Calculated properties

isotropic Eliashberg theory in r2SCAN run on tetragonal In2 Mg6 N1 in P4/mmm finished: superconducting critical temperature Tc from the isotropic Eliashberg equations = 0.0 K
isotropic Eliashberg theory in r2SCAN run on tetragonal Al1 La1 Zn10 in I41/amd finished: superconducting critical temperature Tc from the isotropic Eliashberg equations = 0.4 K
isotropic Eliashberg theory in r2SCAN run on rhombohedral Hf6 N7 Nb1 in R-3 finished: superconducting critical temperature Tc from the isotropic Eliashberg equations = 16.9 K
isotropic Eliashberg theory in PBEsol run on Zr2Nb4In in I4/mmm finished: superconducting critical temperature Tc from the isotropic Eliashberg equations = 9.8 K